Simulation summary

| formula | symmetry | system | method | effective mass of electrons [m₀] |
|---|---|---|---|---|
| SnGe2SiO8 | C2/m, no. 12 | -3% biaxial strain in the (001) plane | r²SCAN+D3(BJ) | 0.33 |